Q: What does r²SCAN+U with the gap of HSE06, with independent particles give for rhombohedral LaCuO3?
A: The 365 nm k value of the film is 2.10 and the index of refraction of the film at 365 nm is 1.86.

Q: What does r²SCAN, with independent particles give for W5NiIr4 (space group P4/m, tetragonal)?
A: The 365 nm k value of the film is 3.54 and the index of refraction of the film at 365 nm is 3.31.